With r2SCAN+rVV10, we obtain for the reaction O-AlMe2* + H2O → O-AlMe(OH)* + CH4 (co-reactant's ligand exchange; following O-H* + AlMe3 → O-AlMe2* + CH4; the grafted Al is bonded to one O and one OH of the surface) on hydroxylated m-HfO2(-111) (2.3 terminal OH nm⁻², 2.3 bridging OH nm⁻²) (1.31 nm² supercell) a ΔZPE‡ relative to the adsorbed pre-reaction complex of -0.11 eV, a ΔZPE (separated reactants → transition state) of 0.01 eV, a ZPE(adsorbed pre-reaction complex) − ZPE(separated reactants) of 0.12 eV and a ΔZPE (separated reactants → separated products) of 0.08 eV. With r2SCAN+rVV10, we obtain for the ligand transfer F* + BBr3 → Br* + BFBr2, which hands Br to a top Li atom (originally bonded to 5 F) on LiF(100) facet (1.18 nm² surface cell) (remark: the saddle may be that of another motion) a change in zero-point energy from the adsorbed state to the transition state of 0.01 eV and a ΔZPE of the transition state relative to the separated reactants of -0.02 eV. Calculations on the etch step (*O)3SiF + FNO(g) → (*O)2SiF2 + *ONO (FNO breaking the Si-O back bond) on amorphous SiO2 with 4.1 F per nm² (at the Si that starts bonded to F at 1.56, O at 1.61, O at 1.62 and O at 1.64 Å, whose 1.64 Å bond breaks, 1.45 nm² cell) with r2SCAN+rVV10 (remark: one patch of a glass that a learned potential made; one site of one small amorphous model; the surface is metastable, as it has a lower form) yield a vibrational zero-point correction to ΔE‡ with respect to the pre-reaction adsorption complex of -0.01 eV, a ΔZPE (separated reactants → TS) of 0.03 eV, a zero-point energy term in the adsorption energy of the pre-reaction complex of 0.04 eV and a change in zero-point energy from the separated reactants to the product of 0.02 eV. Calculations on the etch step CHF3(g) → CHF2 (on 1 O) + F (on 1 W) (CHF3 breaking its C-F bond) on bare monoclinic WO3(001) (1.08 nm² cell) with r2SCAN+rVV10 yield a change in zero-point energy from the adsorbed state to the transition state of -0.03 eV, a ΔZPE of the transition state relative to the separated reactants of 0.00 eV, a zero-point energy change upon adsorption prior to reaction of 0.03 eV and a zero-point vibrational energy correction to the reaction energy, separated reactants to product of 0.04 eV. With r2SCAN+rVV10, we obtain for the etch step *GaF + HF(g) → *GaF-F + H (on 1 Sb), where F is shared with Ga (HF splitting its H-F bond; once the site has reacted with 1 HF) on bare GaSb(110) (1.58 nm² cell) a vibrational zero-point correction to ΔE‡ with respect to the pre-reaction adsorption complex of -0.11 eV, a ΔZPE (separated reactants → TS) of -0.07 eV, a zero-point energy term in the adsorption energy of the pre-reaction complex of 0.04 eV and a change in zero-point energy from the separated reactants to the product of -0.02 eV. Calculations on the ligand transfer F* + HI → I* + HF, which hands I to a top Hf atom (originally bonded to 6 F) on HfF4(100) facet (1.52 nm² surface cell) with r2SCAN+rVV10 yield a change in zero-point energy from the adsorbed state to the transition state of -0.06 eV, a ΔZPE of the transition state relative to the separated reactants of 0.00 eV, a zero-point energy change upon adsorption prior to reaction of 0.06 eV and a ΔZPE of reaction (separated reactants → separated products) of 0.07 eV. With r2SCAN+rVV10, we obtain for the etch step (*N)2SiF2 + H(g) → (*N)SiF2• + *NH (H• breaking the Si-N back bond, from the N side; once the site has reacted with 1 HF) on F/NH-terminated a-Si3N4 (4.3 F/nm², 4.3 NH/nm²) (site starting with two Si–F bonds (1.58, 1.58 Å) and two Si–N bonds (1.72, 1.74 Å) on one Si, rupture of the 1.74 Å bond, 1.16 nm² per cell) (remark: one patch of a glass that a learned potential made; one site of one small amorphous model; the surface is metastable, as it has a lower form) a vibrational zero-point correction to ΔE‡ with respect to the pre-reaction adsorption complex of 0.05 eV, a ΔZPE (separated reactants → TS) of 0.08 eV and a zero-point energy term in the adsorption energy of the pre-reaction complex of 0.03 eV. Calculations on the reaction O-H* + (O)2ZrCl2* → (O)3ZrCl* + HCl (later ligand exchange; following O-H* + ZrCl4 → O-ZrCl3* + HCl and then O-H* + O-ZrCl3* → (O)2ZrCl2* + HCl; the grafted Zr is bonded to two O and one OH of the surface) on hydroxyl-covered α-Al2O3(0001) surface bearing 15.3 bridging OH groups nm⁻² (1.37 nm² surface cell) with r2SCAN+rVV10 (remark: other bonds change too; the saddle covers only part of the step) yield a zero-point correction to the activation barrier of -0.11 eV. With r2SCAN+rVV10, we obtain for the etch step *AuF + *F → AuF2(g) (the Au is an adatom, and takes F from the terrace) on Au(111) with 3.4 F per nm² on its terrace (1.16 nm² cell) a zero-point correction to the activation barrier (from an intermediate) of -0.01 eV. With r2SCAN+rVV10, we obtain for the reaction BCl3(g) → BCl2* + Cl* (dissociative adsorption; BCl2 goes to the Ge rest atom and Cl to the Ge adatom) at an adatom and the nearest rest atom (bare Ge and bare Ge) on clean Ge(111)-(2×2) adatom reconstruction (1.66 nm² surface cell) a ΔE_ZPE of the intrinsic activation barrier (adsorbed state → TS) of -0.01 eV, a ZPE(TS) − ZPE(separated reactants) of 0.00 eV, a ZPE shift of the initial-state adsorption energy (before reaction) of 0.01 eV and a zero-point vibrational energy (ZPVE) correction to the reaction energy of the product relative to the separated reactants of 0.02 eV.